- HfZr2TiN2 (Amm2): r2SCAN average DOS within approximately ±0.2 eV of the Fermi level 0.446 states/eV per atom
- tetragonal Cl<sub>5</sub>Cs<sub>2</sub>In (P4/mmm, No. 123), Se on the Cl site (6-fold site), 1 of 20 replaced: r2SCAN a-axis length 7.496 angstrom, cell length c 5.223 angstrom, average distance from the dopant site to its 2 nearest neighbors 2.669 angstrom, per-atom volume change ΔV/V<sub>0</sub> 1.558 %
- B4PAs2Sb (Pmm2), S substituting for P, 1 in 8: HSE06 calculated largest gap near E<sub>F</sub> 0.915 eV, calculated energy gap between occupied and unoccupied states 0.000 eV
- tetragonal Fe<sub>4</sub>Hf<sub>5</sub>Nb (P4/mmm, No. 123): r2SCAN (remark: doubtful) average DOS within approximately ±0.2 eV of the Fermi level 0.377 states/eV per atom
- tetragonal Ca<sub>4</sub>NSb<sub>2</sub> (I4/mmm, No. 139): r²SCAN-L average DOS within approximately ±0.2 eV of the Fermi level 0.487 states/eV per atom
- lanthanum dititanate, (110) film, ~12 Å thick, indexed on the ordered crystal's axes, outermost O replaced by S: HISS electron affinity 2.68 eV
- Cr2GaC (R3m), (11-20) surface, 8.5 Å film: BEEF-vdW net spin moment 0.39 μB/atom
- tetragonal InNi<sub>4</sub>Sn<sub>6</sub> (I-42m, No. 121), (001) slab, slab thickness = 4.7 Å: optB86b-vdW work function 4.38 eV
- orthorhombic calcium titanate, S on the O site (5-fold site), 1 of 24 replaced: r2SCAN calculated largest gap near E<sub>F</sub> 2.424 eV, calculated energy gap between occupied and unoccupied states 2.424 eV; vs experimental value: undoped CaTiO3 (perovskite, Pnma): band gap 3.56 eV
- orthorhombic Co<sub>2</sub>NiSi<sub>2</sub>Ti (Pmn2<sub>1</sub>, No. 31), (100) slab, slab thickness = 7.2 Å: OFR2 work function 4.58 eV
- orthorhombic AlCo<sub>3</sub>NbNi<sub>3</sub> (Amm2, No. 38): r2SCAN average DOS within approximately ±0.4 eV of the Fermi level 0.735 states/eV per atom, spin polarization near the Fermi level -47.00 %, largest single-site spin moment (m<sub>max</sub>) 1.286 Bohr magnetons
- tetragonal Hg<sub>2</sub>Ir<sub>3</sub>Mo<sub>2</sub>Ni (I4mm, No. 107): r2SCAN average volume per atom 15.5 Å^3/atom
- orthorhombic Pd<sub>3</sub>Pt<sub>4</sub> (Immm, No. 71), (100) slab, slab thickness = 6.9 Å: PBEsol average DOS within approximately ±0.2 eV of the Fermi level 1.890 states/eV per atom
- monoclinic Hf<sub>3</sub>N<sub>2</sub>O<sub>3</sub> (Cm, No. 8), P on the N site (site 1 of 4), 1 of 8 replaced: HSE06 calculated largest gap near E<sub>F</sub> 3.393 eV, calculated energy gap between occupied and unoccupied states 3.393 eV
- monoclinic cadmium stannate (C2/m, No. 12), (010) slab, slab thickness = 8.2 Å: MACE-MPA-0 (machine-learned potential) surface energy 0.86 J/m2
- 12H-cadmium iodide (P-3m1, No. 164), sheet, number of layers: 3: r²SCAN+D3(BJ) electron affinity 3.87 eV
- MoTaS2Se2 (P-6m2), neutral Ta interstitial, 24-atom cell: r²SCAN+D3(BJ) average DOS within approximately ±0.4 eV of the Fermi level 0.276 states/eV per atom
- trigonal HfPt<sub>4</sub>Se<sub>9</sub>Te (P3m1, No. 156), neutral Se vacancy defect (site 1 of 9), 45 atoms per supercell, pure elements as reference: r²SCAN+D3(BJ) defect formation enthalpy ΔH<sub>f</sub> 2.07 eV
- trigonal C<sub>2</sub>N<sub>4</sub>NbTi<sub>5</sub> (P3m1, No. 156), neutral N vacancy defect (site 4 of 4), supercell of 48 atoms: HSE06 (remark: doubtful: the cells may differ in a second way, such as a distortion that only some of them made, so their differences needn't come from the stated change) average DOS within approximately ±0.4 eV of the Fermi level 0.253 states/eV per atom
- orthorhombic SbSc<sub>2</sub>Se (Pnma, No. 62): r²SCAN+SOC average DOS within approximately ±0.4 eV of the Fermi level 0.491 states/eV per atom
- tetragonal CaGePt<sub>2</sub>Si (P4/nmm, No. 129): PET-OMAD-S (machine-learned potential) formation energy -0.91 eV per atom
- SrIn2P2 (R-3m), (11-20) surface, 8.2 Å film: r2SCAN electron affinity 2.91 eV
- orthorhombic Ca<sub>2</sub>N<sub>4</sub>SrW (Pmn2<sub>1</sub>, No. 31), neutral Sr vacancy defect, 32 atoms per supercell, pure elements as reference: PBEsol defect formation enthalpy ΔH<sub>f</sub> 6.14 eV
- tetragonal Ag<sub>3</sub>Ca<sub>2</sub>Sc (P4/mmm, No. 123), In on the Ag site (14-fold site), 1 of 12 replaced: MS-PBEl average DOS within approximately ±0.4 eV of the Fermi level 0.688 states/eV per atom